DFT results

| Crystal | Symmetry | Theory | net magnetic moment μ [Bohr magnetons per atom] |
|---|---|---|---|
| Ge₂Te₃ | P-31c, No. 163 | r2SCAN+rVV10 | 0.0 |
| BaPb(BO₃)₂ | R-3, No. 148 | r2SCAN+rVV10 | 0.0 |
| Hf₂Ni₂Pd | I4/mmm, No. 139 | DFT (r2SCAN) | 0.0 |
| Cd3In2Se6 | P3m1 | r2SCAN+rVV10 | 0.0 |